With r²SCAN, we obtain for the (110) surface of B2 ScAl in Pm-3m a surface energy of 1.32 J/m2.
Calculations on the (10-10) surface of Cu2Al3 in P-3m1 with r²SCAN yield a surface energy of 1.20 J/m2.
Calculations on a (100) slab of lanthanum indium boride (La3InB) in Pm-3m with r²SCAN yield a surface energy of 0.72 J/m2.
With r²SCAN, we obtain for the (10-11) surface of HfZrIr2Sn2 in P-6 a surface energy of 1.58 J/m2.
With r²SCAN, we obtain for the (111) surface of HfNbOs2 in Fm-3m a surface energy of 2.55 J/m2.
With r²SCAN, we obtain for LuNi2 Laves phase(100) surface in Fd-3m (non-spin-polarized) a surface energy of 1.86 J/m2.
With r²SCAN, we obtain for a (0001) slab of hafnium gallium carbide (Hf4GaC3) in P3m1 a surface energy of 2.07 J/m2.
With r²SCAN, we obtain for intermetallic WNiIr(101) surface in Imm2 (non-spin-polarized) a surface energy of 3.17 J/m2.
With r²SCAN, we obtain for intermetallic VMo3(001) surface in P4/mmm a surface energy of 3.66 J/m2.
With r²SCAN, we obtain for a (001) slab of lutetium palladium silicide (LuPd2Si2) in I4/mmm a surface energy of 1.80 J/m2.
With r²SCAN, we obtain for cementite-type Pd3P(110) surface a surface energy of 1.27 J/m2.
With r²SCAN, we obtain for a (151) slab of niobium molybdenum boride (NbMoB) in Cmcm a surface energy of 3.19 J/m2.